Calculated properties

Pt9Zn2Ga (P4/mmm) by r2SCAN → magnitude of e²qQ/h at the Ga site 0.767 MHz, highest ν_NQR(Ga) 0.384 MHz
IrRuBaO6 (P312, #149) by r2SCAN → magnitude of e²qQ/h at the Ru site 49.3 MHz, highest ν_NQR(Ru) 14.8 MHz, O-site V_zz -5.34 ×10²¹ V/m², O-site field-gradient asymmetry parameter 0.98, magnitude of e²qQ/h at the O site 3.30 MHz, highest ν_NQR(O) 0.877 MHz